Relaxed structures from a DFT study of MoO2Cl2 adsorbed on Si(111), with one OH on each top Si atom

They can include metastable forms and reference structures, such as a clean host or a free molecule. Learned potentials proposed many of the starting structures, and made any amorphous part.

A slab (Cl2H18MoO11Si54), relaxed in r2SCAN+rVV10 with the first 27 atoms held:
86
Lattice="11.531 0 0 -5.7655 9.9862 0 0 0 32" pbc="T T F"
H 1.922 1.11 5
H 5.765 1.11 5
H 9.609 1.11 5
H 0 4.439 5
H 3.844 4.439 5
H 7.687 4.439 5
H -1.922 7.768 5
H 1.922 7.768 5
H 5.765 7.768 5
Si 1.922 1.11 6.495
Si 5.766 1.11 6.495
Si 9.609 1.11 6.495
Si 0 4.438 6.495
Si 3.844 4.438 6.495
Si 7.687 4.438 6.495
Si -1.922 7.767 6.495
Si 1.922 7.767 6.495
Si 5.766 7.767 6.495
Si 0 0 7.28
Si 3.844 0 7.28
Si 7.687 0 7.28
Si -1.922 3.329 7.28
Si 1.922 3.329 7.28
Si 5.766 3.329 7.28
Si -3.844 6.657 7.28
Si 0 6.657 7.28
Si 3.844 6.657 7.28
Si -0.002 0.003 9.622
Si 3.836 0.018 9.644
Si 7.682 0.003 9.626
Si -1.918 3.322 9.631
Si 1.933 3.329 9.645
Si 5.764 3.308 9.626
Si -3.828 6.664 9.612
Si 0.004 6.652 9.626
Si 3.831 6.661 9.625
Si 5.774 5.542 10.325
Si 0.01 2.216 10.418
Si 7.69 2.217 10.429
Si -1.917 5.544 10.404
Si 1.92 5.546 10.446
Si -3.852 8.875 10.409
Si -0.008 8.872 10.393
Si 3.841 8.882 10.402
Si 3.849 2.233 10.494
Si 5.818 5.532 12.64
Si -0.026 8.848 12.732
Si 3.822 8.87 12.75
Si 0.016 2.205 12.77
Si 7.69 2.194 12.789
Si -1.921 5.537 12.752
Si 1.899 5.551 12.82
Si -3.858 8.852 12.759
Si 3.861 2.223 12.899
Si 9.627 1.09 13.55
Si 7.699 4.42 13.53
Si 3.897 4.519 13.504
Si -1.944 7.744 13.544
Si 5.731 7.712 13.473
Si 5.793 1.039 13.582
Si 1.915 1.06 13.577
Si -0.034 4.414 13.57
Si 1.898 7.782 13.561
O 5.605 7.36 15.117
O 5.868 0.736 15.213
O 1.889 0.815 15.221
O 9.639 0.963 15.21
O -0.226 4.407 15.214
O 7.663 4.385 15.192
O 4.147 4.898 15.185
O -2.002 7.651 15.202
O 1.906 7.774 15.219
H 4.644 5.74 15.313
H 8.018 5.161 15.64
H 1.596 8.585 15.639
H 1.919 1.631 15.744
H 9.601 1.794 15.695
H 0.561 4.15 15.718
H 5.363 8.08 15.71
H -2.098 8.491 15.665
H 5.669 1.467 15.819
O 2.229 3.441 16.184
O 4.872 2.807 16.797
Mo 3.622 3.907 17.072
Cl 4.18 6.021 17.808
Cl 2.947 3.298 19.15

A slab (Cl2H18MoO11Si54), relaxed in r2SCAN+rVV10 with the first 27 atoms held:
86
Lattice="11.531 0 0 -5.7655 9.9862 0 0 0 32" pbc="T T F"
H 1.922 1.11 5
H 5.765 1.11 5
H 9.609 1.11 5
H 0 4.439 5
H 3.844 4.439 5
H 7.687 4.439 5
H -1.922 7.768 5
H 1.922 7.768 5
H 5.765 7.768 5
Si 1.922 1.11 6.495
Si 5.766 1.11 6.495
Si 9.609 1.11 6.495
Si 0 4.438 6.495
Si 3.844 4.438 6.495
Si 7.687 4.438 6.495
Si -1.922 7.767 6.495
Si 1.922 7.767 6.495
Si 5.766 7.767 6.495
Si 0 0 7.28
Si 3.844 0 7.28
Si 7.687 0 7.28
Si -1.922 3.329 7.28
Si 1.922 3.329 7.28
Si 5.766 3.329 7.28
Si -3.844 6.657 7.28
Si 0 6.657 7.28
Si 3.844 6.657 7.28
Si 0.004 0.001 9.625
Si 3.855 0.013 9.647
Si 7.681 0.004 9.637
Si 1.927 3.306 9.626
Si 5.757 3.328 9.649
Si 9.607 3.315 9.62
Si -0.008 6.677 9.611
Si 3.858 6.663 9.622
Si 7.683 6.651 9.622
Si 1.917 5.544 10.315
Si -0.002 2.217 10.418
Si 7.685 2.224 10.433
Si -1.915 5.539 10.362
Si 5.766 5.547 10.445
Si -3.834 8.871 10.386
Si 3.845 8.882 10.404
Si 3.841 2.228 10.497
Si 0.003 8.878 10.459
Si 1.882 5.539 12.627
Si -1.894 5.539 12.689
Si -3.814 8.848 12.721
Si 0.001 2.198 12.773
Si 7.696 2.234 12.793
Si 5.785 5.553 12.82
Si 0.006 8.879 12.837
Si 3.863 8.871 12.753
Si 3.827 2.217 12.904
Si 0.008 4.423 13.508
Si 3.786 4.51 13.505
Si -1.913 7.719 13.545
Si 1.956 7.712 13.483
Si 1.885 1.04 13.574
Si 5.8 1.123 13.614
Si 9.607 1.088 13.553
Si 7.749 4.468 13.555
Si 5.795 7.787 13.553
O 2.09 7.325 15.121
O 1.736 0.786 15.206
O 9.617 0.921 15.208
O 0.074 4.378 15.168
O 7.993 4.641 15.186
O 3.523 4.845 15.193
O -1.898 7.596 15.203
O 5.839 7.785 15.216
O 5.947 1.123 15.265
H 3.055 5.703 15.327
H 0.038 5.225 15.626
H -2.543 6.972 15.561
H 6.067 8.634 15.615
H 9.642 1.733 15.724
H 2.259 8.044 15.742
H 5.137 1.306 15.76
H 2.222 1.393 15.783
H 7.236 4.468 15.77
O 3.65 2.46 16.338
O 5.713 4.278 16.695
Mo 4.116 3.915 17.104
Cl 2.671 5.578 17.811
Cl 4.377 3.175 19.23

A slab (Cl2H18MoO11Si54), relaxed in r2SCAN+rVV10 with the first 27 atoms held:
86
Lattice="11.531 0 0 -5.7655 9.9862 0 0 0 32" pbc="T T F"
H 1.922 1.11 5
H 5.765 1.11 5
H 9.609 1.11 5
H 0 4.439 5
H 3.844 4.439 5
H 7.687 4.439 5
H -1.922 7.768 5
H 1.922 7.768 5
H 5.765 7.768 5
Si 1.922 1.11 6.495
Si 5.766 1.11 6.495
Si 9.609 1.11 6.495
Si 0 4.438 6.495
Si 3.844 4.438 6.495
Si 7.687 4.438 6.495
Si -1.922 7.767 6.495
Si 1.922 7.767 6.495
Si 5.766 7.767 6.495
Si 0 0 7.28
Si 3.844 0 7.28
Si 7.687 0 7.28
Si -1.922 3.329 7.28
Si 1.922 3.329 7.28
Si 5.766 3.329 7.28
Si -3.844 6.657 7.28
Si 0 6.657 7.28
Si 3.844 6.657 7.28
Si 7.678 0 9.647
Si 1.911 3.337 9.607
Si 5.78 3.334 9.624
Si 9.603 3.324 9.622
Si -3.843 6.663 9.627
Si 0.009 6.677 9.642
Si 3.845 6.663 9.631
Si -1.918 9.962 9.628
Si 5.764 9.976 9.63
Si 3.839 2.212 10.316
Si 0 2.216 10.38
Si 7.69 2.218 10.445
Si -1.913 5.546 10.38
Si 1.928 5.544 10.412
Si 5.768 5.552 10.412
Si -3.844 8.875 10.438
Si 3.838 8.879 10.435
Si -0.001 8.889 10.501
Si 3.8 2.195 12.628
Si -0.002 2.193 12.717
Si -1.903 5.52 12.714
Si 7.703 2.212 12.818
Si 1.926 5.512 12.765
Si 5.782 5.534 12.765
Si -3.845 8.848 12.802
Si 3.829 8.854 12.796
Si -0.011 8.871 12.909
Si 1.916 1.096 13.517
Si 5.708 1.179 13.516
Si 0 4.391 13.519
Si 3.867 4.371 13.473
Si 9.641 1.084 13.563
Si 7.717 4.444 13.553
Si -1.943 7.689 13.586
Si 1.932 7.7 13.593
Si 5.751 7.739 13.566
O 3.958 4.01 15.119
O 9.789 1.016 15.216
O 1.958 1.088 15.178
O 5.442 1.554 15.188
O -0.017 4.235 15.181
O 7.767 4.422 15.214
O -2.008 7.373 15.215
O 1.979 7.43 15.227
O 5.739 7.599 15.224
H 4.968 2.409 15.311
H 1.865 1.945 15.609
H 7.994 5.264 15.627
H 9.896 1.862 15.666
H 4.153 4.734 15.726
H -0.022 5.063 15.676
H 5.655 8.421 15.719
H -1.89 8.126 15.82
H 1.895 8.236 15.764
O 1.378 9.899 16.25
O -1.316 9.547 16.795
Mo 5.81 0.516 17.111
Cl 5.491 2.704 17.8
Cl 0.586 9.838 19.211

A slab (Cl2H18MoO11Si54), relaxed in r2SCAN+rVV10 with the first 27 atoms held:
86
Lattice="11.531 0 0 -5.7655 9.9862 0 0 0 32" pbc="T T F"
H 1.922 1.11 5
H 5.765 1.11 5
H 9.609 1.11 5
H 0 4.439 5
H 3.844 4.439 5
H 7.687 4.439 5
H -1.922 7.768 5
H 1.922 7.768 5
H 5.765 7.768 5
Si 1.922 1.11 6.495
Si 5.766 1.11 6.495
Si 9.609 1.11 6.495
Si 0 4.438 6.495
Si 3.844 4.438 6.495
Si 7.687 4.438 6.495
Si -1.922 7.767 6.495
Si 1.922 7.767 6.495
Si 5.766 7.767 6.495
Si 0 0 7.28
Si 3.844 0 7.28
Si 7.687 0 7.28
Si -1.922 3.329 7.28
Si 1.922 3.329 7.28
Si 5.766 3.329 7.28
Si -3.844 6.657 7.28
Si 0 6.657 7.28
Si 3.844 6.657 7.28
Si 3.86 0.014 9.619
Si 11.517 0.01 9.616
Si -1.92 3.334 9.624
Si 1.926 3.33 9.628
Si 5.772 3.329 9.627
Si 7.688 6.64 9.629
Si -0.015 6.651 9.641
Si 3.845 6.655 9.637
Si 1.93 9.977 9.635
Si -3.843 8.883 10.318
Si 0 2.225 10.408
Si 3.85 2.229 10.422
Si 7.697 2.219 10.395
Si 1.914 5.549 10.418
Si 5.763 5.543 10.438
Si 0.001 8.871 10.42
Si 3.855 8.868 10.443
Si -1.934 5.534 10.475
Si -3.834 8.895 12.629
Si 7.715 2.277 12.722
Si -0.011 2.205 12.757
Si 3.87 2.216 12.778
Si 1.892 5.535 12.77
Si 5.749 5.522 12.803
Si 0.016 8.878 12.776
Si 3.857 8.865 12.817
Si -1.943 5.523 12.861
Si 1.925 1.093 13.488
Si 5.825 1.117 13.518
Si 9.579 1.11 13.534
Si -1.957 7.805 13.493
Si 5.838 7.777 13.507
Si -0.012 4.399 13.586
Si 3.802 4.429 13.568
Si 1.923 7.739 13.567
Si 7.595 4.447 13.818
O 7.729 5.988 14.821
O 1.904 0.847 15.136
O 5.888 1.012 15.177
O 9.551 1.01 15.198
O 7.348 3.541 15.241
O 0.036 4.225 15.236
O 3.78 4.338 15.229
O 1.928 7.596 15.228
O 6.096 7.897 15.235
O -2.179 7.998 15.179
H -1.993 8.882 15.526
H 6.273 1.818 15.556
H 5.95 8.786 15.597
H 1.876 1.627 15.7
H 9.296 1.821 15.653
H 3.414 5.096 15.697
H 1.886 8.422 15.723
H -0.352 4.92 15.785
H 7.1 4.064 16.016
Mo -3.872 6.79 16.441
O 6.545 5.857 17.263
Cl -1.971 5.887 17.384
Cl -3.88 8.791 17.623

A slab (Cl2H18MoO11Si54), relaxed in r2SCAN+rVV10 with the first 27 atoms held:
86
Lattice="11.531 0 0 -5.7655 9.9862 0 0 0 32" pbc="T T F"
H 1.922 1.11 5
H 5.765 1.11 5
H 9.609 1.11 5
H 0 4.439 5
H 3.844 4.439 5
H 7.687 4.439 5
H -1.922 7.768 5
H 1.922 7.768 5
H 5.765 7.768 5
Si 1.922 1.11 6.495
Si 5.766 1.11 6.495
Si 9.609 1.11 6.495
Si 0 4.438 6.495
Si 3.844 4.438 6.495
Si 7.687 4.438 6.495
Si -1.922 7.767 6.495
Si 1.922 7.767 6.495
Si 5.766 7.767 6.495
Si 0 0 7.28
Si 3.844 0 7.28
Si 7.687 0 7.28
Si -1.922 3.329 7.28
Si 1.922 3.329 7.28
Si 5.766 3.329 7.28
Si -3.844 6.657 7.28
Si 0 6.657 7.28
Si 3.844 6.657 7.28
Si 1.918 3.339 9.622
Si 5.742 3.344 9.626
Si 9.574 3.301 9.64
Si 0.022 6.648 9.613
Si 3.865 6.666 9.646
Si 7.682 6.662 9.629
Si -5.763 9.985 9.627
Si -1.929 9.975 9.627
Si 1.914 9.966 9.628
Si -1.911 5.542 10.342
Si -0.002 2.222 10.393
Si 3.834 2.213 10.389
Si 7.614 2.187 10.436
Si 1.945 5.554 10.427
Si -3.848 8.876 10.433
Si -0.008 8.859 10.404
Si 3.85 8.893 10.437
Si 5.783 5.547 10.468
Si 0.072 2.286 12.733
Si 3.809 2.255 12.723
Si -1.812 5.585 12.658
Si 0.012 8.806 12.746
Si 7.814 2.327 12.789
Si 1.997 5.589 12.783
Si 5.815 5.563 12.85
Si -3.831 8.894 12.791
Si 3.868 8.928 12.799
Si 1.92 1.143 13.539
Si 9.703 1.203 13.482
Si 0.067 4.492 13.546
Si 7.848 4.532 13.491
Si -1.918 7.731 13.521
Si 3.879 4.441 13.603
Si 1.966 7.795 13.597
Si 5.78 7.803 13.595
Si 5.339 0.854 13.764
O 6.793 1.655 14.001
O 9.406 1.484 15.136
O 4.667 0.541 15.244
O 1.844 1.258 15.188
O 8.145 4.358 15.16
O -0.124 4.498 15.186
O 3.718 4.465 15.241
O -1.947 7.49 15.161
O 2.007 7.672 15.236
O 5.823 7.872 15.249
H 2.691 1.088 15.625
H 0.664 4.524 15.739
H -2.827 4.963 15.679
H 5.078 7.485 15.723
H -1.9 8.285 15.703
H 10.126 1.448 15.78
H 4.411 4.007 15.753
H 1.839 8.477 15.764
H 5.329 0.385 15.957
Mo 7.446 2.507 16.033
O 5.919 3.134 16.295
Cl 7.138 0.274 16.951
Cl 8.874 3.103 17.761

A slab (Cl2H18MoO11Si54), relaxed in r2SCAN+rVV10 with the first 27 atoms held:
86
Lattice="11.531 0 0 -5.7655 9.9862 0 0 0 32" pbc="T T F"
H 1.922 1.11 5
H 5.765 1.11 5
H 9.609 1.11 5
H 0 4.439 5
H 3.844 4.439 5
H 7.687 4.439 5
H -1.922 7.768 5
H 1.922 7.768 5
H 5.765 7.768 5
Si 1.922 1.11 6.495
Si 5.766 1.11 6.495
Si 9.609 1.11 6.495
Si 0 4.438 6.495
Si 3.844 4.438 6.495
Si 7.687 4.438 6.495
Si -1.922 7.767 6.495
Si 1.922 7.767 6.495
Si 5.766 7.767 6.495
Si 0 0 7.28
Si 3.844 0 7.28
Si 7.687 0 7.28
Si -1.922 3.329 7.28
Si 1.922 3.329 7.28
Si 5.766 3.329 7.28
Si -3.844 6.657 7.28
Si 0 6.657 7.28
Si 3.844 6.657 7.28
Si 0.004 0.001 9.635
Si -1.919 3.329 9.616
Si 1.929 3.338 9.631
Si 5.76 3.305 9.624
Si 7.65 6.647 9.648
Si 0.015 6.662 9.618
Si 3.828 6.665 9.634
Si -1.931 9.979 9.625
Si 1.927 9.983 9.627
Si 0.006 2.228 10.394
Si 3.84 2.208 10.42
Si 7.697 2.216 10.402
Si 1.925 5.549 10.45
Si 5.707 5.505 10.439
Si -1.917 5.559 10.35
Si -3.844 8.872 10.44
Si -0.003 8.879 10.397
Si 3.849 8.883 10.436
Si 0.039 2.246 12.733
Si 7.717 2.221 12.75
Si -1.791 5.61 12.669
Si 0.024 8.898 12.738
Si 3.867 2.168 12.769
Si 1.956 5.577 12.816
Si 5.971 5.637 12.785
Si -3.772 8.918 12.806
Si 3.849 8.915 12.801
Si 7.871 4.475 13.373
Si 0.03 4.452 13.535
Si 5.826 7.834 13.468
Si 1.93 1.129 13.568
Si 5.811 1.1 13.575
Si 9.657 1.166 13.554
Si -1.863 7.773 13.579
Si 1.916 7.8 13.582
Si 3.553 4.202 13.849
O 5.004 4.992 14.029
O 7.765 4.562 15.075
O 5.88 0.875 15.205
O 1.856 1.137 15.219
O 9.604 1.249 15.212
O -0.126 4.343 15.183
O 5.771 7.58 15.156
O -1.724 7.68 15.222
O 1.797 7.776 15.23
O 3.048 3.759 15.348
H 2.199 1.957 15.612
H 7.857 3.723 15.565
H 4.958 7.858 15.619
H 1.375 8.537 15.648
H 10.417 1.506 15.662
H -0.139 5.173 15.674
H 5.919 1.655 15.787
H -2.493 7.441 15.757
H 3.171 4.41 16.063
Mo 6.286 5.695 16.215
Cl 6.076 3.482 17.059
Cl 4.132 6.231 17.053
O 7.42 6.459 17.142

A slab (H18O9Si54), relaxed in r2SCAN+rVV10 with the first 27 atoms held:
81
Lattice="11.531 0 0 -5.7655 9.9862 0 0 0 28" pbc="T T F"
H 1.922 1.11 5
H 5.765 1.11 5
H 9.609 1.11 5
H 0 4.439 5
H 3.844 4.439 5
H 7.687 4.439 5
H -1.922 7.768 5
H 1.922 7.768 5
H 5.765 7.768 5
Si 1.922 1.11 6.495
Si 5.766 1.11 6.495
Si 9.609 1.11 6.495
Si 0 4.438 6.495
Si 3.844 4.438 6.495
Si 7.687 4.438 6.495
Si -1.922 7.767 6.495
Si 1.922 7.767 6.495
Si 5.766 7.767 6.495
Si 0 0 7.28
Si 3.844 0 7.28
Si 7.687 0 7.28
Si -1.922 3.329 7.28
Si 1.922 3.329 7.28
Si 5.766 3.329 7.28
Si -3.844 6.657 7.28
Si 0 6.657 7.28
Si 3.844 6.657 7.28
Si 0.001 0 9.628
Si 3.845 -0.001 9.628
Si 7.688 -0.001 9.628
Si -1.921 3.328 9.628
Si 1.923 3.329 9.628
Si 5.767 3.328 9.628
Si -3.843 6.657 9.628
Si 0.001 6.657 9.628
Si 3.845 6.657 9.628
Si 0.002 2.219 10.413
Si 3.845 2.218 10.413
Si 7.689 2.218 10.414
Si -1.92 5.547 10.412
Si 1.924 5.547 10.414
Si 5.767 5.547 10.413
Si -3.842 8.876 10.414
Si 0.002 8.876 10.413
Si 3.845 8.876 10.412
Si -0.024 2.234 12.766
Si 3.82 2.233 12.766
Si 7.663 2.232 12.768
Si -1.946 5.561 12.766
Si 1.899 5.562 12.768
Si 5.742 5.561 12.767
Si -3.868 8.89 12.767
Si -0.024 8.89 12.767
Si 3.82 8.891 12.766
Si 1.893 1.127 13.543
Si 5.736 1.126 13.543
Si 9.581 1.127 13.543
Si -0.029 4.456 13.543
Si 3.815 4.454 13.543
Si 7.659 4.455 13.543
Si -1.951 7.783 13.543
Si 1.894 7.785 13.543
Si 5.736 7.784 13.543
O 1.792 1.185 15.21
O 5.635 1.182 15.21
O 9.485 1.184 15.21
O -0.13 4.514 15.21
O 3.718 4.51 15.21
O 7.56 4.512 15.21
O -2.05 7.837 15.21
O 1.797 7.846 15.21
O 5.635 7.84 15.21
H 2.522 0.765 15.679
H 6.36 0.754 15.679
H 10.217 0.768 15.677
H 0.6 4.097 15.68
H 4.446 4.086 15.678
H 8.288 4.089 15.678
H -1.326 7.408 15.678
H 2.533 7.434 15.678
H 6.363 7.417 15.679
